DFT results

At the PBEsol level, I_S (3-fold site) in Ag2 Cr2 S6 Si1 [#12] (1 in 18) (remark: not the ground state) shows a cell spin magnetic moment of 17 Bohr magnetons and a maximum spin magnetic moment on a single atom of 2.590 Bohr magnetons.
According to HSE06, B3 Ga1 Mo3 [#44] (remark: doubtful: it includes the strain energy of another functional's geometry) has a formation enthalpy of -0.30 eV per atom.
According to PBEsol, Zn substituting for In in InS [Pnnm] (1 in 16) has a calculated largest energy gap near the Fermi level of 0.559 eV and a calculated energy of the lowest unoccupied state relative to the highest occupied state of 0.000 eV. Experimentally, undoped InS (β, orthorhombic, Pnnm) has a band gap of 2.07 eV (indirect).
According to HISS, the (1 1 0) surface plane of Mo8 Ti1 [#139] (13.3 Å film) (remark: doubtful: it includes the strain energy of another functional's geometry) has a specific surface energy of 3.45 J/m².
At the r²SCAN+D3(BJ) level, Nb3 Te2 [#139] shows an a-axis lattice constant of 3.490 Å and a lattice parameter c of 18.22 Å.
At the HISS level, Ag2 As1 Na1 O4 [#121] shows a calculated energy gap of 3.09 eV.
According to PBEsol, Co1 Hf3 Pd1 Si4 [#8] has a formation enthalpy of -0.80 eV per atom.
At the SOGGA level, a neutral In vacancy in Ti9ZnIn2 [P4/mmm] (24-atom cell, from the pure elements) (remark: doubtful: it includes the strain energy of another functional's geometry) shows an E_f of 3.94 eV.
At the HSE12 level, the (001) surface of K2UO4 [I4/mmm] (13.2 Å film) shows an E_vac − E_VBM of 5.14 eV.
According to PBEsol+DMFT, Ni3 P4 Pd1 Ti1 Zr2 [#6] has a largest lasting magnetic moment of any d shell in the paramagnetic regime of 0.104 Bohr magnetons, a largest instantaneous d-shell magnetic moment of 1.607 Bohr magnetons and a mass enhancement factor of 1.146.
At the r2SCAN level, Fe substituting for W in D019 WIr3 [P63/mmc] (1 in 6) shows a substitution energy E_sub of 0.55 eV.
At the vdW-DF level, La1 Mg5 Sr4 [#123] shows an electronic density of states near the Fermi level (within about 0.2 eV) of 0.874 states/eV per atom.
According to r2SCAN, F substituting for O in Fr2WOCl5 [I4mm] (1 in 4) has a substitution energy E_sub of 0.21 eV.
According to LDA, the (11-20) surface plane of Al2 N2 Ti3 V1 [#156] (4.4 Å film) (remark: doubtful: it includes the strain energy of another functional's geometry) has a specific surface energy of 2.55 J/m².
At the r2SCAN level, a (110) film of Y5Te (about 13 Å thick) shows a work function Φ of 2.92 eV.
At the r2SCAN level, the (3 1 1) surface plane of Cu3 Si1 [#221] (9.7 Å film) shows a specific surface energy of 1.53 J/m².
At the BEEF-vdW level, a neutral Zr vacancy (site 1 of 2) in Zr6Pb2O [P4/mnc] (36-atom cell, from the pure elements) (remark: doubtful: it includes the strain energy of another functional's geometry) shows an E_f of 1.28 eV.
At the HSEsol level, the (001) surface of Sc2InN3 [Cmcm] (4.5 Å film) shows an E_vac − E_VBM of 4.72 eV.
According to optB88-vdW, V_In^{0} in In2 Mg4 N1 [#141] (28-atom cell) has an electronic density of states near the Fermi level (within about 0.4 eV) of 0.244 states/eV per atom.
At the HSE06 level, an ultrathin sheet of Cu1 Mn1 Te3 Y1 [#63] (1 layer) shows a magnetic moment of 0.83 μB/atom.
According to HSE06, a zinc atom occupying a boron lattice site in rhombohedral BaB2VO6 [R-3, rhombohedral] (substitution level 1/8) (remark: doubtful: it includes the strain energy of another functional's geometry) has a substitution energy E_sub of 5.01 eV.
According to r²SCAN+SOC, the (0001) surface plane of Mo3 V4 [#166] (12.4 Å film) has a specific surface energy of 3.16 J/m².
According to r2SCAN, Cd_Ga (8-fold site) in Ga2 La1 Sr1 [#2] (1 in 16) has a substitution energy E_sub of 0.75 eV.
According to B1WC, Ba2 Fe1 La1 O6 [#225] (remark: not the ground state) has a maximum spin magnetic moment on a single atom of 2.693 Bohr magnetons.